Calculated properties

| compound | space group | case | method | result |
|---|---|---|---|---|
| MnFe₂Co₂ | Fmmm, orthorhombic | - | MACE-MPA-0 (machine-learned potential) | polycrystalline shear modulus in the Voigt-Reuss-Hill approximation 47.91 GPa; E_Hill 130.1 GPa; ν (Hill average) 0.357; longitudinal wave velocity of the polycrystalline aggregate 5.107 km/s; transverse acoustic velocity v_T in polycrystalline form 2.406 km/s; Θ_D (elastic) 358.0 K |
| CaZnGe | P6₃/mmc, hexagonal | (112̄0) facet, 4.2 Å film | HSE | electron affinity (EA) 3.0 eV |
| Cs₂SnBr₄I₂ | I4/mmm, tetragonal | (1 0 0) facet, 11.9 Å film | DFT-LDA | electron affinity (EA) 5.1 eV |
| SrAsP2 | P-1 | - | r²SCAN | computed band gap 0.7 eV |
| A15 Mo3Al | Pm-3n | W substituting for Al, 1 in 8 | LAK | DOS near E_F (about ±0.4 eV) 0.487 states/eV per atom |
| LuTlPo₂ | R3̄m, rhombohedral | - | HSE | m_e* 0.36 mₑ |
| Ba₃Sr₃Ca₈ | P1̄, triclinic | neutral Ba vacancy (next to 2 Ba, 6 Ca and 4 Sr), 28-atom cell | r²SCAN | average nearest-neighbor outward relaxation at the defect site -0.067 Å; maximum change in position of a host atom 0.365 Å |
| BaPdS₂ | Cmcm, orthorhombic | (1 1 0) facet, 5.7 Å film | HSE | computed band gap 1.8 eV |